DFT results

gas-phase dipolar dissociation e⁻ + GaH(AsH3) → GaH⁻ + AsH3⁺ + e⁻; CCSD(T)//ωB97X-D3(BJ) (remark: not checked against measurements); reaction threshold energy from thermochemistry at 0 K: 9.72 eV
the gas-phase dissociative ionization e⁻ + Si(SiH3)Cl → Si(SiH3)⁺ + Cl + 2 e⁻; B2GP-PLYP-D3(BJ)//ωB97X-D3(BJ) (remark: not checked against measurements); reaction threshold energy from thermochemistry at 0 K: 11.86 eV
gas-phase dissociative electron attachment e⁻ + SnMe3(NH2) → SnMe2(NH2) + CH3⁻; r2SCAN-D4//ωB97X-D3(BJ) (remark: not checked against measurements); reaction threshold energy from thermochemistry at 0 K: 2.67 eV
gas-phase negative ion formation via e⁻ + GeClBr → GeBr + Cl⁻; CCSD(T)//ωB97X-D3(BJ) (remark: not checked against measurements); reaction threshold energy from thermochemistry at 0 K: 0.45 eV
gas-phase dissociative electron attachment e⁻ + TaCl2(OEt) → TaCl2 + OEt⁻; ωB97M-V//ωB97X-D3(BJ) (remark: not checked against measurements; spin-contaminated; a ground state's spin is unsure); reaction threshold energy from thermochemistry at 0 K: 3.60 eV
gas-phase dissociative ionization e⁻ + tBuNH2 → CH3C(CH2)(CH3)NH2 + H⁺ + 2 e⁻, parent molecule: tert-butylamine; CCSD(T)//ωB97X-D3(BJ); reaction threshold energy from thermochemistry at 0 K: 17.92 eV
the gas-phase ion-pair formation e⁻ + Ni(CO)2(NCMe) → Ni(CO)(NCMe)⁻ + CO⁺ + e⁻, NCMe: acetonitrile; r2SCAN-D4//ωB97X-D3(BJ) (remark: not checked against measurements; the double hybrid and the other functionals disagree); reaction threshold energy from thermochemistry at 0 K: 14.91 eV
the gas-phase dissociative ionization e⁻ + YCl2Br → YClBr + Cl⁺ + 2 e⁻; ωB97M-V//ωB97X-D3(BJ) (remark: not checked against measurements); reaction threshold energy from thermochemistry at 0 K: 18.34 eV